orthorhombic Hf<sub>0.5</sub>Zr<sub>0.5</sub>O<sub>2</sub> capacitor with TiN(111) electrodes and an excess of 5.6 oxygen atoms per nm², Ti atom (bonded to 4 N at 2.05 to 2.13 Å and 2 O at 2.14 to 2.21 Å; bonded to the added N; in the electrode's outer plane that the polarization points towards) at N on O's site (1.5 Å outside the electrode's outer plane that the polarization points towards) in a stack
functional: r²SCAN ΔSCF
remark: atoms' shifts narrowly missed their lab check; one small model of the interface; the oxide has a head-to-head domain wall
core-level Ti 2p binding-energy shift (relative to the same atom without the defect): -0.02 eV

rutile (TiO<sub>2</sub>), Tc<sub>Ti</sub>, charge +3, atom: Ti with 6 O at 1.83 to 2.14 Å, 3.6 Å from the defect
functional: HSE06 ΔSCF on r²SCAN geometries
remark: such values missed their lab check, which had only other elements
core-level Ti 2p binding-energy shift (relative to the perfect crystal): -0.14 eV